Relaxed structures from a DFT study of these cases:
- a Si dangling bond (backed by three Si) with N in place of the Si near the interface of Si2N2O on Si(001)
- a Si dangling bond (backed by three Si) near the interface of Si2N2O on Si(001)

They can include metastable forms and reference structures, such as a clean host or a free molecule. Learned potentials proposed many of the starting structures, and made any amorphous part.

A periodic cell (H7N51O25Si160), relaxed in HSE06:
243
Lattice="11.5491 0 0 0 11.5491 0 -0.0578 0.2343 28.0609" pbc="T T T"
N 11.349 0.207 0.145
O 7.31 7.533 0.106
N 3.512 3.318 0.389
Si 9.539 4.022 0.713
Si 6.558 11.473 0.67
Si 1.392 0.306 0.884
Si 5.832 7.629 0.859
Si 5.112 3.689 0.951
Si 1.016 7.724 1
Si 9.74 11.497 0.952
Si 2.077 4.005 1.147
N 10.68 7.723 1.373
Si 9.886 6.154 2.011
Si 1.837 9.763 2.027
Si 5.844 1.793 2.111
Si 9.976 9.311 2.082
Si 5.98 9.622 2.088
Si 9.56 2.024 2.218
Si 5.641 5.712 2.191
Si 1.683 2.058 2.404
Si 1.898 5.967 2.364
Si 3.891 9.712 3.341
Si 7.776 5.881 3.361
Si 7.913 9.5 3.437
Si 3.824 1.896 3.467
Si 7.672 1.972 3.569
Si 0.104 9.709 3.639
Si 11.369 2.018 3.729
Si 11.527 5.762 3.664
Si 3.846 5.936 3.656
Si 3.848 3.877 4.831
Si 7.745 3.961 4.82
Si 7.774 11.508 4.811
Si 3.832 11.559 4.846
Si 7.716 7.692 4.902
Si 3.881 7.883 4.908
Si 11.506 0.057 4.998
Si 0.026 7.749 4.959
Si 11.486 3.904 5.057
Si 5.79 3.946 6.177
Si 5.804 11.558 6.17
Si 1.954 3.878 6.255
Si 9.553 3.921 6.333
Si 9.626 7.736 6.303
Si 1.96 7.772 6.294
Si 5.794 7.789 6.278
Si 1.938 11.594 6.269
Si 9.584 11.573 6.321
Si 5.802 1.987 7.524
Si 1.939 1.974 7.627
Si 1.96 5.803 7.61
Si 5.76 5.823 7.609
Si 5.785 9.714 7.636
Si 9.585 1.975 7.652
Si 9.603 5.825 7.687
Si 1.919 9.692 7.657
Si 9.592 9.663 7.683
Si 3.884 2.004 8.942
Si -0.005 1.986 8.976
Si 7.659 1.991 8.99
Si 0.028 5.786 8.977
Si 3.85 5.799 8.998
Si 7.662 5.82 9.018
Si -0.004 9.682 9.017
Si 3.856 9.711 9.006
Si 7.669 9.711 9.044
Si 3.859 0.124 10.346
Si 0.017 7.711 10.314
Si 3.842 7.744 10.312
Si 7.652 7.754 10.348
Si -0.007 0.087 10.356
Si 7.665 0.11 10.396
Si 0.005 3.882 10.386
Si 3.839 3.88 10.389
Si 7.667 3.886 10.399
Si 9.622 7.721 11.627
Si 9.621 0.102 11.719
Si 1.929 0.161 11.707
Si 5.728 7.72 11.7
Si 1.932 7.752 11.68
Si 5.737 0.123 11.768
Si 1.911 3.884 11.796
Si 5.742 3.87 11.783
Si 9.62 3.881 11.752
Si 9.631 9.649 12.941
Si 1.915 9.737 12.942
Si 9.579 5.852 13.049
Si 5.698 9.67 12.981
Si 5.749 5.81 13.104
Si 1.93 5.863 13.1
Si 9.66 1.976 13.176
Si 1.897 1.989 13.253
Si 5.725 2.004 13.252
Si 7.671 9.54 14.199
Si 3.775 9.692 14.337
Si 0.007 9.824 14.274
Si 11.499 5.989 14.38
Si 7.734 1.94 14.528
Si 3.853 5.8 14.502
Si 7.677 5.776 14.46
Si -0.027 2.035 14.688
Si 3.791 1.98 14.705
Si 7.654 11.364 15.59
Si 7.593 7.75 15.727
Si 3.77 7.8 15.723
Si -0.023 7.997 15.667
Si -0.002 4.192 15.846
Si 7.809 3.894 15.902
Si 3.793 11.434 15.91
Si 11.439 11.487 15.944
Si 3.801 4.004 16.078
Si 9.546 8.227 16.908
Si 5.842 10.686 16.897
Si 1.848 7.865 17.094
Si 5.646 8.17 17.065
Si 5.884 3.674 17.233
Si 9.356 11.119 17.165
Si 9.725 4.431 17.31
Si 1.794 4.647 17.328
Si 1.828 11.098 17.272
O 9.274 1.002 18.004
N 1.684 6.305 18.039
N 1.905 9.442 17.996
N 9.089 9.592 18.048
N 6.069 2.196 18.263
H 10.048 3.36 18.274
O 5.319 7.261 18.435
O 1.497 3.496 18.48
Si 9.76 6.591 18.464
N 1.936 0.652 18.619
N 6.281 4.691 18.637
Si 6.141 0.498 18.728
N 8.251 7.161 19.096
Si 1.726 2.206 19.421
Si 5.487 5.981 19.443
Si 8.833 1.462 19.483
Si 6.622 3.259 19.51
Si 8.286 8.857 19.476
N 11.014 7.045 19.642
N 4.848 11.215 19.608
Si 3.308 0.343 19.732
Si 1.111 6.555 19.694
Si 1.656 9.453 19.703
N 7.481 0.487 19.876
H 7.901 6.685 19.921
O 6.804 9.396 19.942
N 3.362 2.055 19.98
N 8.227 3.021 19.961
N 4.098 5.145 20.03
O 0.078 9.654 20.038
O 10.107 1.177 20.44
N 2.097 7.909 20.362
N 2.525 10.62 20.634
Si 4.105 3.421 20.678
Si 10.833 8.402 20.715
N 1.339 5.313 20.796
Si 5.501 10.024 20.763
N 0.796 2.49 20.925
O 5.696 3.119 20.851
O 6.242 6.488 20.856
N 9.217 8.805 20.936
Si 2.989 5.482 21.28
N 4.706 8.61 21.459
Si 7.479 0.351 21.592
Si 10.833 2.075 21.581
Si 8.423 3.271 21.674
O 10.032 3.502 21.77
Si 1.335 3.89 21.786
Si 3.055 8.145 21.837
N 3.05 3.881 21.899
N 6.01 11.16 21.996
H 7.69 4.448 22.124
Si 5.879 7.468 22.132
O 11.492 8.175 22.184
Si 2.414 10.78 22.311
N 8.695 10.99 22.338
N 8.028 1.781 22.485
Si 8.663 9.307 22.473
N 3.037 6.598 22.552
N 7.149 8.49 22.746
O 1.074 11.465 22.834
O 3.602 11.729 22.759
N 2.563 9.261 23.034
Si 5.122 0.349 23.236
N 10.74 1.437 23.203
Si 9.13 0.73 23.401
N 5.144 2.059 23.407
H 6.019 2.562 23.425
N 0.766 4.232 23.415
N 5.345 6.438 23.527
H 6.789 8.817 23.641
Si 11.046 8.059 23.734
Si 0.808 1.124 23.88
O 7.917 6.096 23.924
N 10.488 6.485 23.943
N 9.702 9.129 23.906
N 2.183 2.17 23.976
Si 3.731 6.024 24.055
Si 3.844 2.642 24.32
Si 11.257 5.064 24.377
N 3.46 4.359 24.477
Si 1.852 3.732 24.708
Si 6.496 5.995 24.66
Si 2.097 9.352 24.682
N 0.799 8.193 24.847
N 5.414 11.379 24.828
Si 9.184 5.961 24.873
H 1.628 10.679 24.922
N 8.527 11.588 24.905
N 9.822 4.357 25.026
H 5.279 10.427 25.134
O 6.527 4.494 25.266
Si 9.203 10.052 25.273
O 0.552 0.745 25.437
N 3.118 6.831 25.481
N 0.7 5.433 25.79
O 6.433 7.133 25.824
Si 1.403 6.961 25.88
O 3.253 9.334 25.887
N 4.133 2.095 25.979
Si 5.427 0.999 26.078
O 8.09 9.215 26.125
N 6.878 1.973 26.173
N 9.79 1.751 26.344
O 8.945 6.74 26.289
O 10.414 10.501 26.27
Si 8.263 0.982 26.381
N 1.645 3.205 26.364
Si 10.978 0.49 26.531
Si 9.748 3.442 26.461
Si 6.883 3.641 26.627
Si 7.701 7.739 26.627
Si 3.347 7.965 26.774
Si 2.955 2.419 27.168
Si 0.814 4.394 27.251
N 8.378 3.925 27.39
N 1.721 7.63 27.46
O 5.462 11.672 27.461
O 5.788 4.23 27.613
N 10.797 4.008 27.677
O 2.437 0.989 27.805
O 4.553 7.98 27.816
N 8.159 0.248 27.998

A periodic cell (H7N51O25Si160, charge -1, net moment 1 μB), relaxed in HSE06:
243
Lattice="11.5491 0 0 0 11.5491 0 -0.0578 0.2343 28.0609" pbc="T T T"
O 7.322 7.447 0.097
N 11.322 0.19 0.19
N 3.506 3.302 0.379
Si 9.483 4.083 0.729
Si 6.538 11.479 0.684
Si 1.374 0.299 0.907
Si 5.881 7.628 0.87
Si 1.49 7.735 0.876
Si 5.099 3.685 0.95
Si 9.685 11.502 1.009
Si 2.085 3.998 1.157
N 9.774 7.783 1.605
Si 1.878 9.773 2.033
Si 5.822 1.801 2.131
Si 9.558 6.203 2.105
Si 5.952 9.639 2.114
Si 9.527 2.058 2.216
Si 5.558 5.71 2.206
Si 9.687 9.345 2.215
Si 1.661 2.061 2.42
Si 1.905 5.968 2.361
Si 3.878 9.749 3.375
Si 3.801 1.906 3.491
Si 7.614 5.81 3.468
Si 7.644 1.993 3.596
Si 11.43 5.806 3.558
Si 7.769 9.628 3.592
Si 0.031 9.686 3.559
Si 11.333 2.033 3.734
Si 3.8 5.918 3.701
Si 3.82 3.87 4.876
Si 7.65 3.937 4.905
Si 7.632 7.706 4.926
Si 11.526 7.752 4.917
Si 3.844 7.892 4.919
Si 3.812 11.582 4.888
Si 7.676 11.587 4.916
Si 11.455 3.96 5.008
Si 11.476 11.586 4.958
Si 1.887 0.055 6.267
Si 5.738 0.064 6.262
Si 1.899 3.891 6.255
Si 5.727 3.925 6.259
Si 9.534 3.937 6.324
Si 9.58 7.744 6.284
Si 1.904 7.781 6.276
Si 5.739 7.799 6.318
Si 9.566 11.587 6.321
Si 1.895 1.986 7.628
Si 5.74 2.004 7.619
Si 1.924 5.818 7.607
Si 5.714 5.834 7.643
Si 9.572 1.992 7.65
Si 9.572 5.839 7.681
Si 1.881 9.697 7.651
Si 5.741 9.726 7.669
Si 9.561 9.669 7.674
Si 3.818 2.018 8.986
Si 7.648 2.002 9.006
Si 11.515 1.998 8.989
Si -0.004 5.798 8.976
Si 3.803 5.81 9.017
Si 7.637 5.829 9.023
Si 3.809 9.72 9.02
Si 7.645 9.719 9.049
Si 11.512 9.689 9.014
Si -0.005 7.72 10.316
Si 3.811 7.754 10.326
Si 3.82 0.128 10.366
Si 7.652 0.117 10.404
Si 11.519 0.092 10.358
Si -0.017 3.896 10.392
Si 3.798 3.897 10.415
Si 7.652 3.897 10.408
Si 7.634 7.762 10.353
Si 9.605 7.727 11.631
Si 9.605 0.105 11.724
Si 1.899 0.165 11.722
Si 5.709 7.727 11.701
Si 1.906 7.758 11.691
Si 5.717 0.13 11.768
Si 1.879 3.897 11.816
Si 5.722 3.878 11.785
Si 9.603 3.891 11.76
Si 9.621 9.654 12.944
Si 1.899 9.742 12.951
Si 5.689 9.678 12.983
Si 5.737 5.817 13.106
Si 1.913 5.872 13.114
Si 9.569 5.86 13.054
Si 9.651 1.98 13.175
Si 1.879 1.995 13.262
Si 5.713 2.01 13.253
Si 7.664 9.547 14.201
Si 3.768 9.699 14.336
Si -0.004 9.827 14.278
Si 11.486 5.995 14.389
Si 7.728 1.942 14.524
Si 3.846 5.803 14.506
Si 7.669 5.783 14.46
Si 3.783 1.985 14.706
Si 11.509 2.039 14.692
Si 7.658 11.37 15.593
Si 3.773 7.806 15.719
Si 7.599 7.756 15.727
Si -0.024 8.001 15.669
Si -0.003 4.193 15.849
Si 7.815 3.897 15.893
Si 3.795 11.439 15.909
Si 11.438 11.492 15.943
Si 3.806 4.003 16.081
Si 9.553 8.23 16.912
Si 5.847 10.691 16.897
Si 1.852 7.868 17.085
Si 5.653 8.177 17.053
Si 5.9 3.665 17.226
Si 9.366 11.123 17.166
Si 9.729 4.435 17.311
Si 1.799 4.644 17.325
Si 1.83 11.104 17.263
O 9.293 1.004 18.011
N 1.688 6.305 18.028
N 1.907 9.446 17.984
N 9.107 9.597 18.051
N 6.096 2.192 18.26
H 10.046 3.363 18.273
O 5.332 7.255 18.415
O 1.5 3.496 18.48
Si 9.778 6.595 18.467
N 1.944 0.658 18.608
N 6.318 4.686 18.619
Si 6.165 0.496 18.73
N 8.273 7.17 19.097
Si 1.737 2.207 19.422
Si 5.51 5.971 19.413
Si 8.857 1.458 19.493
Si 6.653 3.259 19.503
Si 8.315 8.863 19.483
N 11.03 7.048 19.647
N 4.869 11.216 19.607
Si 3.326 0.343 19.712
Si 1.125 6.557 19.684
Si 1.669 9.454 19.69
N 7.503 0.483 19.882
H 7.912 6.69 19.915
O 6.832 9.4 19.939
N 3.381 2.051 19.962
N 8.252 3.017 19.966
N 4.118 5.125 19.981
O 0.096 9.652 20.042
N 2.121 7.908 20.337
O 10.132 1.173 20.448
N 2.536 10.629 20.61
Si 4.13 3.411 20.657
Si 10.858 8.401 20.729
O 5.72 3.119 20.837
N 1.354 5.309 20.778
O 6.273 6.475 20.815
Si 5.529 10.024 20.759
N 0.816 2.491 20.933
N 9.245 8.809 20.944
Si 3.012 5.47 21.227
N 4.749 8.597 21.433
Si 7.503 0.343 21.601
Si 10.855 2.07 21.595
Si 8.442 3.263 21.683
O 10.051 3.495 21.78
Si 1.357 3.896 21.792
Si 3.099 8.134 21.799
N 3.073 3.881 21.87
N 6.033 11.149 21.996
H 7.705 4.439 22.125
Si 5.927 7.448 22.1
O -0.027 8.184 22.197
Si 2.428 10.783 22.287
N 8.717 10.983 22.352
N 8.05 1.773 22.49
N 3.102 6.58 22.492
Si 8.701 9.299 22.491
N 7.194 8.461 22.744
O 3.622 11.721 22.743
O 1.09 11.445 22.844
N 2.59 9.255 22.974
Si 5.141 0.337 23.235
N 10.758 1.426 23.213
Si 9.147 0.723 23.42
N 5.154 2.048 23.391
N 0.808 4.258 23.421
H 6.028 2.551 23.451
N 5.422 6.375 23.453
H 6.842 8.732 23.661
Si 11.11 8.08 23.765
Si 0.814 1.097 23.905
O 7.989 6.045 23.909
N 9.745 9.137 23.927
N 2.183 2.151 23.976
Si 3.812 5.963 23.966
N 10.55 6.509 23.975
Si 3.852 2.607 24.316
N 3.493 4.322 24.444
Si 11.329 5.098 24.414
Si 6.555 5.974 24.622
Si 2.209 9.354 24.636
Si 1.878 3.719 24.71
N 0.906 8.204 24.847
N 5.434 11.377 24.826
Si 9.242 5.959 24.885
H 1.769 10.686 24.933
N 8.546 11.592 24.921
N 9.904 4.368 25.05
H 5.247 10.433 25.134
O 6.529 4.486 25.253
Si 9.215 10.05 25.299
N 3.265 6.814 25.353
O 0.549 0.703 25.455
O 3.482 9.318 25.708
N 0.784 5.476 25.815
Si 1.579 6.963 25.845
O 6.484 7.14 25.754
N 4.119 2.072 25.977
Si 5.428 0.994 26.084
O 8.095 9.208 26.131
N 6.873 1.973 26.16
O 8.975 6.74 26.286
O 10.416 10.492 26.3
Si 8.267 0.997 26.398
N 9.804 1.759 26.366
N 1.627 3.209 26.362
Si 9.774 3.454 26.488
Si 10.977 0.48 26.572
Si 6.883 3.641 26.62
Si 7.725 7.723 26.632
Si 3.608 7.958 26.606
Si 2.936 2.407 27.169
Si 0.817 4.416 27.273
N 8.376 3.932 27.364
N 2.074 7.638 27.354
O 5.442 11.679 27.47
O 5.787 4.221 27.613
N 10.788 4.07 27.712
O 4.75 8.053 27.699
O 2.4 0.987 27.804
N 8.13 0.269 28.003

A periodic cell (H7N51O25Si160, charge -2), relaxed in HSE06:
243
Lattice="11.5491 0 0 0 11.5491 0 -0.0578 0.2343 28.0609" pbc="T T T"
O 7.327 7.487 0.108
N 11.298 0.219 0.188
N 3.527 3.276 0.405
Si 9.545 3.994 0.709
Si 6.532 11.483 0.694
N 11.095 6.974 0.812
Si 1.355 0.247 0.91
Si 1.145 7.494 0.879
Si 5.871 7.635 0.885
Si 9.669 0.047 1.044
Si 5.12 3.685 0.962
Si 2.104 3.97 1.189
Si 10.101 6.046 1.809
Si 1.725 9.657 1.969
Si 5.834 1.805 2.145
Si 9.582 9.519 2.107
Si 5.921 9.652 2.122
Si 9.529 2.097 2.216
Si 5.687 5.707 2.209
Si 1.665 2.019 2.417
Si 2.036 5.928 2.414
Si 7.88 5.936 3.283
Si 3.788 9.711 3.311
Si 3.806 1.896 3.49
Si 11.453 9.701 3.51
Si 7.654 2.048 3.602
Si 0.029 5.76 3.635
Si 7.774 9.735 3.573
Si 11.342 2.024 3.736
Si 3.928 5.901 3.714
Si 7.731 4.057 4.813
Si 7.694 7.761 4.845
Si 7.649 0.095 4.935
Si 3.867 3.86 4.88
Si 11.528 7.773 4.891
Si 3.869 7.895 4.901
Si 3.785 11.551 4.854
Si 11.464 11.567 4.95
Si 11.493 3.923 5.053
Si 5.801 3.963 6.213
Si 1.915 7.799 6.247
Si 1.88 0.063 6.256
Si 5.71 0.09 6.252
Si 9.558 0.057 6.318
Si 1.947 3.889 6.268
Si 9.547 3.949 6.32
Si 5.791 7.825 6.262
Si 9.596 7.76 6.265
Si 1.921 1.986 7.634
Si 5.754 2.039 7.595
Si 9.576 2.005 7.649
Si 1.934 5.838 7.59
Si 5.737 5.864 7.608
Si 1.899 9.706 7.638
Si 5.765 9.74 7.643
Si 9.583 5.857 7.669
Si 9.573 9.682 7.663
Si 3.843 2.046 8.983
Si 7.651 2.006 9
Si 11.527 2.012 8.98
Si 0.006 5.813 8.966
Si 3.821 5.833 8.991
Si 7.646 5.842 9.01
Si 3.831 9.73 9.001
Si 7.658 9.729 9.039
Si 11.527 9.7 9.002
Si -0.018 0.104 10.348
Si 0.003 7.733 10.309
Si 3.823 7.769 10.315
Si 7.641 7.772 10.346
Si 3.843 0.142 10.35
Si 7.661 0.123 10.4
Si -0.009 3.911 10.385
Si 3.806 3.925 10.406
Si 7.654 3.908 10.397
Si 9.611 7.738 11.626
Si 9.617 0.113 11.719
Si 1.915 0.177 11.708
Si 5.716 7.737 11.696
Si 1.916 7.771 11.683
Si 5.727 0.136 11.765
Si 1.886 3.915 11.809
Si 5.726 3.892 11.78
Si 9.606 3.902 11.751
Si 9.626 9.663 12.943
Si 1.906 9.755 12.945
Si 5.694 9.685 12.983
Si 5.74 5.828 13.105
Si 1.916 5.887 13.111
Si 9.572 5.869 13.05
Si 5.716 2.02 13.248
Si 9.655 1.99 13.171
Si 1.887 2.007 13.253
Si 7.667 9.556 14.201
Si 3.77 9.705 14.337
Si 0.002 9.835 14.277
Si 11.488 6.005 14.388
Si 7.73 1.95 14.522
Si 3.847 5.812 14.505
Si 7.67 5.791 14.459
Si 3.785 1.991 14.704
Si 11.515 2.047 14.688
Si 7.654 11.377 15.596
Si 3.769 7.813 15.723
Si 7.597 7.763 15.728
Si -0.025 8.01 15.671
Si -0.003 4.201 15.847
Si 7.81 3.904 15.895
Si 3.791 11.444 15.912
Si 11.438 11.498 15.946
Si 3.805 4.011 16.081
Si 9.55 8.238 16.913
Si 5.842 10.696 16.902
Si 1.848 7.871 17.094
Si 5.649 8.178 17.059
Si 5.894 3.67 17.232
Si 9.36 11.128 17.17
Si 9.725 4.441 17.308
Si 1.796 4.648 17.329
Si 1.827 11.103 17.273
O 9.284 1.005 18.018
N 1.686 6.308 18.035
N 1.903 9.447 17.997
N 9.096 9.601 18.054
N 6.084 2.194 18.264
H 10.037 3.369 18.274
O 5.327 7.255 18.42
O 1.499 3.491 18.475
Si 9.769 6.598 18.465
N 1.935 0.652 18.622
N 6.309 4.689 18.629
Si 6.149 0.497 18.738
N 8.262 7.17 19.096
Si 1.729 2.205 19.426
Si 5.501 5.975 19.427
Si 8.845 1.456 19.501
Si 6.643 3.259 19.509
Si 8.3 8.864 19.486
N 11.021 7.043 19.647
N 4.853 11.213 19.616
Si 3.311 0.339 19.735
Si 1.119 6.553 19.694
Si 1.657 9.454 19.705
N 7.488 0.484 19.887
H 7.903 6.691 19.915
O 6.817 9.4 19.945
N 3.372 2.051 19.968
N 8.242 3.016 19.971
N 4.112 5.129 19.999
O 0.08 9.648 20.045
N 2.106 7.909 20.352
O 10.12 1.17 20.454
N 2.519 10.625 20.635
Si 4.122 3.411 20.668
Si 10.844 8.394 20.73
O 5.712 3.115 20.843
N 1.352 5.301 20.778
O 6.26 6.485 20.829
Si 5.514 10.025 20.773
N 0.805 2.485 20.928
N 9.23 8.802 20.944
Si 3.003 5.47 21.248
N 4.728 8.602 21.447
Si 7.488 0.344 21.608
Si 10.846 2.065 21.604
Si 8.43 3.258 21.691
O 10.039 3.491 21.781
Si 1.353 3.882 21.795
Si 3.076 8.139 21.825
N 3.068 3.877 21.881
N 6.016 11.157 22.005
H 7.696 4.438 22.128
Si 5.905 7.454 22.119
O -0.044 8.164 22.194
Si 2.411 10.78 22.318
N 8.709 10.983 22.343
N 8.036 1.771 22.496
N 3.078 6.583 22.512
Si 8.685 9.3 22.491
N 7.172 8.473 22.745
O 3.606 11.73 22.741
O 1.082 11.462 22.865
N 2.576 9.253 23.016
Si 5.121 0.348 23.246
N 10.743 1.425 23.221
Si 9.133 0.716 23.428
N 5.123 2.058 23.405
N 0.786 4.237 23.397
H 5.997 2.556 23.496
N 5.393 6.397 23.477
H 6.831 8.747 23.666
Si 11.077 8.052 23.759
Si 0.807 1.119 23.926
O 7.951 6.062 23.905
N 9.728 9.124 23.916
N 2.156 2.185 23.992
Si 3.783 5.985 24.002
N 10.511 6.483 23.96
Si 3.815 2.622 24.336
Si 11.28 5.056 24.366
N 3.475 4.343 24.461
Si 6.528 5.983 24.642
Si 2.145 9.326 24.681
Si 1.847 3.778 24.764
N 0.856 8.155 24.845
N 5.406 11.37 24.83
Si 9.205 5.941 24.879
H 1.655 10.645 24.939
N 8.508 11.563 24.91
N 9.857 4.344 25.02
H 5.253 10.421 25.136
O 6.528 4.49 25.259
Si 9.209 10.04 25.293
N 3.216 6.828 25.387
O 0.55 0.719 25.473
N 0.809 5.366 25.736
Si 1.517 6.909 25.846
O 6.456 7.14 25.781
O 3.349 9.312 25.826
N 4.111 2.068 25.984
Si 5.417 0.994 26.085
N 6.863 1.97 26.132
O 8.093 9.194 26.121
N 9.779 1.725 26.308
O 8.941 6.713 26.28
O 10.422 10.488 26.27
Si 8.243 0.98 26.393
N 1.662 3.186 26.398
Si 9.761 3.412 26.451
Si 10.963 0.474 26.575
Si 6.887 3.63 26.62
Si 7.714 7.719 26.638
Si 3.481 7.935 26.708
Si 2.948 2.377 27.202
Si 0.826 4.377 27.295
N 8.387 3.903 27.359
N 1.928 7.54 27.394
O 5.44 11.69 27.473
O 5.792 4.207 27.611
N 10.809 3.951 27.662
O 2.409 0.953 27.829
O 4.671 8.006 27.757
N 8.115 0.308 28.015

A periodic cell (H7N51O25Si160, charge +1, net moment 1 μB), relaxed in HSE06:
243
Lattice="11.5491 0 0 0 11.5491 0 -0.0578 0.2343 28.0609" pbc="T T T"
N 11.352 0.208 0.147
O 7.31 7.532 0.107
N 3.512 3.319 0.394
Si 9.54 4.024 0.709
Si 6.564 11.474 0.666
Si 1.393 0.308 0.882
Si 5.833 7.628 0.855
Si 5.111 3.687 0.954
Si 1.016 7.722 0.995
Si 9.743 11.5 0.95
Si 2.077 4.007 1.144
N 10.678 7.724 1.377
Si 9.887 6.154 2.012
Si 1.838 9.761 2.032
Si 5.845 1.791 2.12
Si 9.979 9.31 2.084
Si 5.981 9.622 2.09
Si 9.562 2.029 2.22
Si 5.645 5.713 2.194
Si 1.687 2.062 2.41
Si 1.9 5.967 2.367
Si 3.893 9.712 3.34
Si 7.779 5.88 3.362
Si 7.914 9.5 3.436
Si 3.826 1.891 3.472
Si 7.676 1.97 3.572
Si 0.106 9.712 3.641
Si 11.372 2.017 3.732
Si 11.529 5.765 3.667
Si 3.849 5.935 3.655
Si 3.848 3.877 4.838
Si 7.745 3.962 4.824
Si 7.777 11.506 4.815
Si 7.718 7.691 4.904
Si 3.881 7.882 4.911
Si 3.837 11.556 4.854
Si 11.51 0.058 5.005
Si 0.026 7.751 4.963
Si 11.489 3.908 5.062
Si 5.794 3.943 6.181
Si 5.808 11.559 6.174
Si 1.958 3.876 6.261
Si 9.555 3.919 6.335
Si 9.626 7.738 6.304
Si 1.961 7.772 6.295
Si 5.796 7.79 6.277
Si 1.941 11.594 6.274
Si 9.587 11.573 6.324
Si 5.801 1.985 7.529
Si 1.941 1.972 7.633
Si 1.959 5.806 7.614
Si 5.76 5.824 7.61
Si 5.787 9.712 7.638
Si 9.587 1.975 7.656
Si 9.604 5.827 7.688
Si 1.922 9.69 7.66
Si 9.595 9.664 7.685
Si 3.888 2.004 8.946
Si -0.004 1.986 8.978
Si 7.661 1.991 8.993
Si 0.027 5.785 8.978
Si 3.853 5.798 8.999
Si 7.663 5.818 9.018
Si -0.003 9.682 9.017
Si 3.859 9.711 9.006
Si 7.672 9.711 9.044
Si 3.859 0.12 10.347
Si 0.016 7.712 10.312
Si 3.842 7.745 10.313
Si 7.654 7.755 10.347
Si -0.006 0.086 10.355
Si 7.666 0.108 10.396
Si 0.005 3.883 10.386
Si 3.837 3.88 10.39
Si 7.666 3.887 10.399
Si 9.623 7.718 11.628
Si 9.623 0.101 11.719
Si 1.93 0.162 11.706
Si 5.731 7.716 11.7
Si 1.932 7.751 11.678
Si 5.738 0.123 11.768
Si 1.91 3.885 11.794
Si 5.742 3.87 11.783
Si 9.621 3.881 11.751
Si 9.629 9.648 12.938
Si 1.913 9.737 12.936
Si 9.577 5.85 13.048
Si 5.698 9.67 12.981
Si 5.749 5.809 13.104
Si 1.929 5.862 13.096
Si 1.895 1.99 13.249
Si 5.722 2.002 13.249
Si 9.658 1.976 13.172
Si 7.674 9.535 14.203
Si 3.771 9.691 14.336
Si 0.01 9.825 14.274
Si 11.5 5.989 14.379
Si 7.734 1.939 14.527
Si 3.85 5.8 14.501
Si 7.677 5.772 14.461
Si -0.027 2.038 14.687
Si 3.788 1.982 14.705
Si 7.647 11.365 15.585
Si 7.588 7.744 15.73
Si 3.767 7.8 15.719
Si -0.03 7.997 15.664
Si -0.005 4.192 15.844
Si 7.806 3.892 15.903
Si 3.791 11.435 15.905
Si 11.435 11.491 15.937
Si 3.8 4.005 16.075
Si 9.543 8.227 16.909
Si 5.838 10.686 16.899
Si 1.845 7.865 17.097
Si 5.64 8.168 17.067
Si 5.881 3.672 17.237
Si 9.353 11.119 17.169
Si 9.724 4.432 17.311
Si 1.792 4.65 17.332
Si 1.823 11.097 17.276
O 9.27 1.002 18.001
N 1.682 6.307 18.037
N 1.899 9.441 17.993
N 9.085 9.592 18.043
N 6.069 2.196 18.261
H 10.052 3.358 18.27
O 5.315 7.259 18.432
O 1.496 3.496 18.476
Si 9.76 6.591 18.468
N 1.933 0.652 18.617
N 6.279 4.691 18.635
Si 6.14 0.5 18.731
N 8.249 7.163 19.091
Si 1.724 2.207 19.422
Si 5.484 5.98 19.444
Si 8.833 1.463 19.485
Si 6.622 3.259 19.511
Si 8.282 8.857 19.479
N 11.013 7.044 19.642
N 4.846 11.213 19.604
Si 3.307 0.343 19.732
Si 1.111 6.556 19.699
Si 1.653 9.454 19.706
N 7.481 0.486 19.875
H 7.894 6.685 19.913
O 6.8 9.396 19.935
N 3.362 2.055 19.976
N 8.228 3.022 19.958
N 4.096 5.143 20.028
O 0.074 9.653 20.033
O 10.109 1.176 20.436
N 2.095 7.91 20.361
N 2.523 10.622 20.633
Si 4.105 3.42 20.678
Si 10.831 8.403 20.715
O 5.696 3.117 20.849
N 1.34 5.312 20.795
Si 5.5 10.023 20.764
N 0.796 2.49 20.923
O 6.242 6.489 20.853
N 9.215 8.805 20.935
Si 2.989 5.481 21.282
N 4.705 8.608 21.457
Si 7.478 0.351 21.593
Si 10.832 2.075 21.58
Si 8.424 3.272 21.674
O 10.033 3.503 21.767
Si 1.335 3.889 21.786
Si 3.054 8.144 21.839
N 3.05 3.88 21.899
N 6.008 11.16 21.994
H 7.69 4.45 22.121
Si 5.878 7.467 22.132
O 11.491 8.176 22.183
Si 2.413 10.781 22.312
N 8.695 10.99 22.338
N 8.03 1.781 22.482
Si 8.662 9.307 22.474
N 3.035 6.597 22.553
N 7.148 8.491 22.744
O 1.074 11.466 22.834
O 3.602 11.729 22.757
N 2.562 9.261 23.034
Si 5.122 0.348 23.236
N 10.741 1.438 23.202
Si 9.132 0.731 23.399
N 5.146 2.059 23.408
H 6.021 2.561 23.423
N 0.766 4.231 23.414
N 5.344 6.438 23.525
H 6.785 8.819 23.638
Si 11.045 8.059 23.734
Si 0.809 1.126 23.879
O 7.916 6.096 23.923
N 10.487 6.485 23.942
N 9.702 9.129 23.907
N 2.184 2.171 23.976
Si 3.732 6.023 24.056
Si 3.844 2.644 24.318
Si 11.256 5.063 24.374
N 3.461 4.359 24.478
Si 1.852 3.733 24.708
Si 6.495 5.999 24.66
Si 2.096 9.353 24.682
N 0.799 8.193 24.847
N 5.416 11.378 24.828
Si 9.184 5.962 24.872
H 1.627 10.68 24.923
N 8.531 11.589 24.905
N 9.822 4.357 25.027
H 5.281 10.426 25.135
O 6.525 4.499 25.273
Si 9.206 10.052 25.274
O 0.554 0.748 25.437
N 3.118 6.83 25.483
N 0.703 5.43 25.787
O 6.431 7.14 25.822
Si 1.403 6.96 25.877
O 3.252 9.334 25.888
N 4.136 2.096 25.98
Si 5.429 1 26.076
O 8.094 9.219 26.13
N 6.88 1.974 26.174
N 9.792 1.752 26.349
O 8.944 6.74 26.289
O 10.416 10.502 26.274
Si 8.266 0.984 26.377
N 1.647 3.204 26.366
Si 10.98 0.491 26.528
Si 9.75 3.443 26.46
Si 6.885 3.643 26.627
Si 7.702 7.741 26.625
Si 3.348 7.965 26.773
Si 2.958 2.419 27.166
Si 0.815 4.395 27.247
N 8.38 3.925 27.392
N 1.719 7.629 27.461
O 5.465 11.676 27.463
O 5.792 4.225 27.621
N 10.799 4.009 27.679
O 2.442 0.992 27.813
O 4.549 7.979 27.821
N 8.162 0.25 28.002
